First-principles data

## 2H-tungsten disulfide, Sr replacing W
G0W0 from r²SCAN + r²SCAN+rVV10 relaxation energies results
remark: not converged with the cell's size; a lower state may be missing; not checked against measurements
(-1/0) CTL above the VBM: 0.11 eV

## a-InGaZnO (In:Ga:Zn = 4:1:1) with one O atom replaced by N, oxygen position formerly bound to one gallium (1.98 Å) and three indium atoms (2.11, 2.23, 2.43 Å)
r2SCAN meta-GGA results
remark: a learned potential made the glass; not checked against measurements, and a related check on crystals missed; one site in one model
(-1/+1) CTL above the VBM: 0.84 eV

## substitutional defect Ti_W in an unsupported 2H-WSe₂ sheet one monolayer thick
HSE06 hybrid DFT results
remark: such values missed their lab check
(-2/-1) CTL above the VBM: 1.63 eV
(-2/-1) CTL below the CBM: 0.44 eV
ε(-1/-2) − E_vac: -3.84 eV

## ZnTe (F-43m), F on Te's site
DD-RSH-CAM results
remark: spin-orbit coupling matters here, and is left out; this method missed its lab check
(-1/+1) CTL above the VBM: 1.51 eV
(-1/+1) CTL below the CBM: 1.30 eV

## zircon (ZrSiO₄), complex of the Zr vacancy and H at an interstitial site, lowest-energy configuration for each charge state
DD-r²SCAN results
remark: not checked against measurements
(-3/-1) CTL above the VBM: 2.45 eV
pressure coefficient of the (-1/-3) transition level relative to the valence band maximum: 15 meV/GPa
pressure derivative of the (-1/-3) level depth below the conduction-band minimum: 12 meV/GPa

## tetragonal ordered Ge₀.₂₅Si₀.₇₅ (P4̄m2), K replacing Ge, alloy with an ordered atomic arrangement
DD-RSH-CAM results
remark: a charge may not be stable; this method missed its lab check
(0/+1) CTL above the VBM: 0.45 eV
(0/+1) CTL below the CBM: 0.44 eV
(-1/0) CTL above the VBM: 0.51 eV
(-1/0) CTL below the CBM: 0.38 eV

## Al7BN8 (Cm), Y on Al's site, an ordered alloy, on the 4b site with 4 N neighbours at a mean 1.90 Å
r²SCAN with HSE06 band edges results
remark: the carriers may be the host's own; less sure for a partly filled d or f shell; the host's gap may be too narrow
(0/+2) CTL above the VBM: 1.22 eV
(0/+2) CTL below the CBM: 3.86 eV

## YAl3N4 (Cm), W on Al's site, an ordered alloy, on the 2a site with 4 N neighbours at a mean 1.96 Å
r²SCAN with HSE06 band edges results
remark: spin-orbit coupling matters here, and is left out; less sure for a partly filled d or f shell; an unsure finite-size correction; the host's gap may be too narrow
(+2/+3) CTL above the VBM: 1.82 eV
(+2/+3) CTL below the CBM: 1.89 eV

## interstitial O in amorphous InGaZnO4 of low density (4.75 g/cm³), at a site where it rests at charge 0 as a peroxide ion, with O bonded to Ga at 1.89 Å, In at 2.15 Å, and O bonded to Zn at 2.05 Å, In at 2.22 Å
HSE06 (relaxed in HSE06) results
remark: a learned potential made the glass; not checked against measurements, and a related check on crystals missed; one site in one model; includes a lasting rearrangement of the glass
(-2/0) CTL above the VBM: 1.35 eV

## zinc-blende Ge₀.₅Si₀.₅ (F4̄3m), Li replacing Ge
G0W0 from r²SCAN + r²SCAN relaxation energies results
remark: not converged with the cell's size; a charge may not be stable; not checked against measurements
(-2/-1) CTL above the VBM: 0.98 eV

## B-tantalum pentoxide (C2/c), Ru replacing Ta
DD-RSH-CAM results
remark: less sure for a partly filled d or f shell
(-2/-1) CTL above the VBM: 3.58 eV
(-2/-1) CTL below the CBM: 2.08 eV
(-3/-2) CTL above the VBM: 4.54 eV
(-3/-2) CTL below the CBM: 1.11 eV

## wurtzite aluminum nitride, Ir replacing Al
DD-RSH-CAM results
remark: spin-orbit coupling matters here, and is left out; less sure for a partly filled d or f shell; a charge may not be stable
(-4/-3) CTL above the VBM: 6.17 eV
(-4/-3) CTL below the CBM: 0.23 eV